Computed values

Compound & Symmetry & Case & Theory & Result & expt. \\
\hline
CsZn2(BO3)Cl2 & R32, No. 155 & - & HSE06 & calculated band gap 5.57 eV & - \\
Fe$_{4}$Mn$_{8}$Y & Cm & - & r2SCAN & density 6.72 g/cm³; energy above competing phases 58 meV/atom; cohesive energy 3.71 eV/atom; states at Fermi level 0.72 per eV per atom & - \\
CaCsSb & P4/nmm & - & r2SCAN & density 3.74 g/cm³; energy above competing phases -132 meV/atom; cohesive energy 2.80 eV/atom & - \\
HfCs$_{2}$Te$_{3}$ & Imma & spin-unpolarized & PBE & volume 43.1 Å³ per atom & - \\
PtPbBi & P213 & - & r2SCAN & calculated band gap 0.00 eV & - \\
BeF2 & I-43m & - & r2SCAN & formation energy -3.49 eV per atom & BeF2 (quartz type, P3121): formation enthalpy -1026.8 kJ/mol (298 K) \\
AgHg2AuO4 & P-1 & - & HSE06 & calculated band gap 1.87 eV & - \\
NiAs-type magnesium polonide & P6$_{3}$/mmc & - & r2SCAN+rVV10 & formation energy -0.72 eV per atom & - \\
Ac$_{2}$MnNiO$_{6}$ & Fm$\bar{3}$m & transition: Curie & r2SCAN+U fit to orders, mean field & mean-field Curie temperature by the fit to orders 531 K & - \\
Ni$_{2}$K$_{2}$Cs$_{4}$O$_{7}$ & C2/m & - & r2SCAN & formation energy -1.23 eV per atom & - \\
MoTaMn$_{2}$O$_{6}$ & R3 & - & HSE06 & calculated band gap 2.69 eV & - \\
MnSbO$_{3}$ & Pnma & - & r2SCAN+U & volume 12.2 Å³ per atom & - \\
LiGd2BeAl2 & C2/m & - & r2SCAN & net magnetic moment 0.00 μB per atom & - \\
Na$_{2}$KBN$_{2}$ & I4/mmm & - & HSE06 & calculated band gap 3.16 eV & - \\
Pt$_{3}$Cs$_{2}$Se$_{4}$ & Fmmm & - & PBE & volume 31.5 Å³ per atom & - \\
manganese tribromide & R$\bar{3}$c & - & r2SCAN & formation energy -0.86 eV per atom & - \\
CoCuRbF$_{7}$ & Pc & - & r2SCAN+U & formation energy -2.18 eV per atom & - \\
AgMg$_{2}$Gd & Fm$\bar{3}$m & - & r2SCAN & bulk modulus 50 GPa & - \\
Mg$_{2}$LiNaF$_{6}$ & Immm & - & r2SCAN & formation energy -3.51 eV per atom & - \\
Ge$_{4}$Te$_{2}$SeS & R3m & - & PBE & density 5.40 g/cm³; energy above competing phases 33 meV/atom; cohesive energy 3.32 eV/atom & - \\
Zn$_{2}$Mn$_{3}$ & I4/mmm & - & r2SCAN & largest atomic moment 3.87 μB; magnetisation 0.00 T; size of the spin polarisation at Fermi level 0.0 %; lead of parallel spins over the best other order -78 meV per magnetic atom & - \\
ArCuF & P4/nmm & - & r2SCAN+D4 & density 3.12 g/cm³; states at Fermi level 0.10 per eV per atom & - \\
NiFe$_{3}$Si$_{4}$ & R3 & spin-unpolarized & r2SCAN & volume 10.7 Å³ per atom & - \\
Cr2CoH5 & I4mm & - & r2SCAN & largest atomic moment 3.05 μB; magnetisation 1.62 T; size of the spin polarisation at Fermi level 100 %; lead of parallel spins over the best other order 62 meV per magnetic atom & - \\
NiScLuSi$_{2}$ & C2/m & - & r2SCAN & largest atomic moment 0.13 μB; magnetisation 0.09 T; size of the spin polarisation at Fermi level 23 %; lead of parallel spins over the best other order 23 meV per magnetic atom & - \\
Li2MgSi & F-43m & - & HSE06 & calculated band gap 0.45 eV & - \\
Bi$_{2}$YO$_{4}$Br & P4/mmm & - & r2SCAN+rVV10 & bulk modulus 79 GPa & - \\
GdSb$_{2}$O$_{4}$Cl & P4/mmm & - & r2SCAN+rVV10 & largest atomic moment 6.88 μB; magnetisation 0.00 T; lead of parallel spins over the best other order -2 meV per magnetic atom & - \\
alpha-strontium phosphate & - & - & r2SCAN & density 4.52 g/cm³; energy above competing phases -48 meV/atom; cohesive energy 5.85 eV/atom & density 4.53 g/cm³ (trigonal) \\
Co$_{3}$S$_{2}$Br$_{2}$ & P$\bar{4}$m2 & - & r2SCAN+rVV10 & net magnetic moment 0.00 μB per atom & - \\
MgBa$_{2}$O$_{3}$ & Cmc2$_{1}$ & - & r2SCAN & formation energy -2.76 eV per atom & - \\
Li$_{6}$TeS$_{2}$ & I4/mmm & - & HSEsol & volume 17.2 Å³ per atom & - \\